Simulation summary

According to r²SCAN, neutral V_{In} (site 2 of 2) in In3N7Sc4 [C2/m, #12] (28-atom simulation cell) (remark: doubtful: the moment doesn't fit the electron count, so bands are partly filled on this k-mesh) has a calculated max. energy gap near EF of 1.730 eV and a calculated energy of the lowest unoccupied state relative to the highest occupied state of 0.000 eV.